Computed values

Formula	Symmetry	System	Functional	Remark	Result
SrAgCrTe3	P21/m	(010)-oriented surface, thickness t = 4.2 Å	HSE06	-	maximum local spin moment 3.591 Bohr magnetons
LuBiO4	P21/c	(100)-oriented surface, thickness t = 7.6 Å	HSE06	-	electron affinity (EA) 4.73 eV
Ga2Al3InN6	P1	-	evGW@r2SCAN	-	optical absorption threshold at 10 per micron 4.843 eV; R at 589 nm 13.29 %; refractive index at 589 nm 2.147; optical extinction coefficient at a wavelength of 589 nm 0.000; refractive index at 193 nm 2.628; optical extinction coefficient at a wavelength of 193 nm 0.431
Ba2MgAl3Ge4	P-4m2	neutral germanium vacancy (site 3 of 3), simulation box of 30 atoms	r²SCAN	-	average outward breathing displacement of the defect's nearest neighbours -0.146 Å; max. displacement of host atoms 0.295 Å
Sc5GeTe4	I4/m	(100)-oriented surface, thickness t = 18.2 Å	PBEsol	-	electron work function 3.33 eV
CuCo2As2O8	P-1	(001)-oriented surface, thickness t = 6.2 Å	r²SCAN	-	net magnetization 0.54 μB/atom
BaIrGa2	R-3m	-	vdW-DF3-opt1	doubtful: it includes the strain energy of another functional's geometry	formation energy -0.50 eV/atom
anti-PbCl2-type Cs2S	-	neutral cesium vacancy (4-fold site), simulation box of 48 atoms	r²SCAN	-	theoretical largest Eg near the Fermi energy 2.745 eV; theoretical ε(lowest unoccupied) − ε(highest occupied) 0.000 eV
Mg2Zn3S2O3	P1	-	r²SCAN	-	me* 0.25 mₑ
SrO2	Cmcm	cerium substituting for strontium, 1 of 12 replaced	r²SCAN	doubtful	theoretical largest Eg near the Fermi energy 1.069 eV
W6IrAl	Pm-3	Hg substituting for Al, 1 in 4	PBEsol	-	density of electronic states g(E) within roughly 0.4 eV on either side of the Fermi level 0.762 states/eV per atom
RbCrSe2	R3m	-	r²SCAN	-	net magnetization 0.75 μB/atom
SrIr2Ge2	I4/mmm	-	r2SCAN-L	doubtful: it includes the strain energy of another functional's geometry	formation energy -0.67 eV/atom
Y4N2STe2	C2/m	-	r²SCAN	-	optical absorption threshold at 10 per micron 2.764 eV; R at 589 nm 24.16 %; refractive index at 589 nm 2.923; optical extinction coefficient at a wavelength of 589 nm 0.161; refractive index at 193 nm 2.031; optical extinction coefficient at a wavelength of 193 nm 1.868
α′-Ga2S3	Cc	bismuth substituting for sulfur (site 2 of 3), 1 of 18 replaced	MS2	doubtful	net magnetic moment of the simulation cell (spin only) 0.347 Bohr magnetons; maximum local spin moment 0.096 Bohr magnetons
CoNi3Cu2	P-3m1	(0001)-oriented surface, thickness t = 12.2 Å	r²SCAN	-	electron work function 5.21 eV
TaMn2Si	Fm-3m	zinc substituting for silicon, 1 of 8 replaced	PET-OMat-S (machine-learned potential)	-	substitutional energy 1.68 eV
ordered NaBr0.2I0.8	I4/mmm	(001)-oriented surface, thickness t = 15.8 Å	r²SCAN	-	electron affinity (EA) 1.77 eV
Mn3Rh	Pm-3m	(111)-oriented surface, thickness t = 8.2 Å	PBEsol	-	average nearest-neighbor distance 2.339 Å; z_max − z_min of the slab's atomic positions 6.230 Å; minimum interatomic distance 2.290 Å
Ga2SiS	I-42d	(110)-oriented surface, thickness t = 7.8 Å	PBEsol	-	electron affinity (EA) 4.17 eV
GeSeTe	C2	-	PBEsol+D3	-	theoretical largest Eg near the Fermi energy 0.421 eV; theoretical ε(lowest unoccupied) − ε(highest occupied) 0.421 eV
Pt5PdCu6	P2/m	(001)-oriented surface, thickness t = 6.5 Å	r2SCAN+D3(BJ)-ATM	-	density of electronic states g(E) within roughly 0.2 eV on either side of the Fermi level 0.836 states/eV per atom
Pd7Ag2	P-31m	-	r²SCAN	-	lattice parameter a 4.819 Å; lattice constant c 6.886 Å; mass density 11.52 g/cm^3; average nearest-neighbor distance 2.771 Å; minimum interatomic distance 2.765 Å
Ba6Ge2O	P21/c	chlorine substituting for oxygen, 1 of 4 replaced	HSE06	doubtful	theoretical largest Eg near the Fermi energy 0.370 eV; theoretical ε(lowest unoccupied) − ε(highest occupied) 0.370 eV